DFT results

PBEsol+DMFT gives a nanosheet of CoSeBr [Pmmn] (2 layers) a largest lasting moment of a d shell in the paramagnet of 0.173 μB, a largest instantaneous moment of a d shell of 1.361 μB and a mass enhancement of the quasiparticles of 1.527.

PBEsol+DMFT gives a (110)-oriented surface of Ir4Rh5Ni [P4/mmm] (3.8 Å film) a largest lasting moment of a d shell in the paramagnet of 0.350 μB, a largest instantaneous moment of a d shell of 1.315 μB and a mass enhancement of the quasiparticles of 1.253.

PBEsol+DMFT gives Co5Pd2Ni [R3m] a largest lasting moment of a d shell in the paramagnet of 1.171 μB and a largest instantaneous moment of a d shell of 1.751 μB.

PBEsol+DMFT gives phosphorus at the nitrogen position (P_N) (site 2 of 6) in Nb5V2CN6 [P3m1] (5.56% P) a largest lasting moment of a d shell in the paramagnet of 0.096 μB and a largest instantaneous moment of a d shell of 1.721 μB.

PBEsol+DMFT predicts that a (101)-oriented surface of Fe2Co4CGe2 [I4/mmm] (4.1 Å film) has a largest lasting moment of a d shell in the paramagnet of 2.076 μB and a largest instantaneous moment of a d shell of 2.452 μB.

PBEsol+DMFT predicts that the neutral gadolinium vacancy (V_Gd) (20-fold site) in GdCo4B [P6/mmm] (36-atom cell) has a largest lasting moment of a d shell in the paramagnet of 0.993 μB and a largest instantaneous moment of a d shell of 1.672 μB.

PBEsol+DMFT predicts that HNiOCl [P6_3mc] has a largest lasting moment of a d shell in the paramagnet of 1.887 μB and a largest instantaneous moment of a d shell of 1.916 μB.

PBEsol+DMFT gives RuIr2Si2 [P-3m1] a largest lasting moment of a d shell in the paramagnet of 0.132 μB, a largest instantaneous moment of a d shell of 1.407 μB and a mass enhancement of the quasiparticles of 1.097.